Computed values

At the r2SCAN level, MgRu6P4 (space group P-6m2) shows a L* value of 78, a colour parameter a* of -1, a b* of 7 and a chroma (C*ab) of 7. At the r2SCAN level, YSc2Se4 (space group Cmcm) shows a L* value of 53, a colour parameter a* of 0.00, a b* of -13 and a chroma (C*ab) of 13.